Computed values

With r²SCAN+rVV10, we obtain for the etch step (*Ge)2GeF2 + HCl(g) → (*Ge)GeClF2 + *GeH (HCl breaking the Ge-Ge back bond; once the site has reacted with 1 HF) on Ge(111), with one H on each top Ge atom (1.25 nm² cell) a Ge-Cl distance at the transition state (a bond that the reaction forms) of 2.54 Å, a Ge-H distance at the transition state (a bond that the reaction forms) of 1.81 Å, a chlorine–hydrogen separation in the transition state for the bond that breaks of 1.64 angstrom, a TS bond distance of the Ge–Ge bond cleaved in the reaction of 2.88 angstrom and a lower limit on the imaginary-mode frequency νi at the saddle point of 773 cm^-1.